Computed values

| formula | symmetry | case | method | result |
|---|---|---|---|---|
| Nb4C3 | C2/m | - | DFT (r2SCAN) | modulus of rigidity (G) 147 GPa; modulus of elasticity 369 GPa |
| InO(OH) | Pmn21 | - | DFT (r2SCAN) | magnetic moment 0.00 μB/atom |
| V2SiO5 | I41/amd | - | DFT (r2SCAN) | calculated density 3.90 g/cm³; energy above the convex hull of competing phases 4 meV/atom; cohesive energy per atom 6.30 eV atom⁻¹ |
| O'3-NaNiO2 | C2/m | - | DFT (r2SCAN) | modulus of rigidity (G) 81 GPa; modulus of elasticity 202 GPa |
| CuInTeS | I212121 | - | DFT (r2SCAN) | calculated density 5.50 g/cm³; energy above the convex hull of competing phases 49 meV/atom; cohesive energy per atom 3.33 eV atom⁻¹ |
| Ag2FeSnSe4 | I-42m | - | DFT (r2SCAN) | magnetic moment 0.00 μB/atom |
| SrGa4O7 | C2/c | (111) surface | DFT (r2SCAN) | E_vac − E_VBM 5.88 eV |
| ZrNi2Zn3 | Imm2 | - | DFT (r2SCAN) | B_0 147 GPa |
| Sc4N3 | R-3m | - | DFT (r2SCAN) | product λ⟨ω²⟩ of EPC constant and mean square phonon frequency in r2SCAN, with any SOC correction 399 meV²; logarithmic average phonon frequency ω_log in r2SCAN, including any spin-orbit correction 41.0 meV |
| CuHg2AlTe4 | I-4 | temperature: 300, mass of: Hg, mass: 65.4 | Boltzmann equation in r²SCAN+rVV10, with Hg's mass set to 65.4 | Tr(κ_ph)/3 at T = 300 K from the phonon Boltzmann equation at the r2SCAN level, with one atomic species assigned a different mass 2.10 W/(m·K); maximum directional κ_L at 300 K from the r2SCAN phonon Boltzmann transport equation with one element's mass modified 2.11 W/(m·K); r2SCAN BTE phonon thermal conductivity κ_ph in the direction of poorest heat conduction at 300 K, with one element assigned a different mass 2.06 W/(m·K); lattice thermal conductivity anisotropy κ_max/κ_min at 300 K with one element's mass changed (BTE, r2SCAN) 1.03; κ_lat (avg., isotopically pure, 300 K, r2SCAN-BTE, mass of one element modified) 2.11 W/(m·K); mean phonon Γ/ω at 300 K (r2SCAN BTE, atomic mass of one species altered) 2.81 % |
| ScO2 | C2/m | - | hybrid DFT (HSE06) | calculated E_g^dir 5.46 eV |
| CuPt-ordered InGaP2 | - | - | DFT (r2SCAN) | volume 23.0 Å³ per atom |